Simulation summary

Compound & Space group & Functional & Result \\
\hline
Ho3Pt2Al3Si & P-62m & DFT-PBE & average volume per atom 19.8 Å^3/atom \\
Gd2AuON & No. 156 & DFT-r2SCAN & maximum magnetic moment on an individual atom 6.86 μB; saturation magnetisation μ_0M_s 0.00 T; ferromagnetic stabilization energy relative to the lowest competing magnetic order -4.1 meV per magnetic atom \\
NiScTe & No. 62 & DFT-r2SCAN & net magnetic moment μ 0.00 μB/atom \\
Li5CuO4 & No. 2 & DFT-r2SCAN & net magnetic moment μ 0.00 μB/atom \\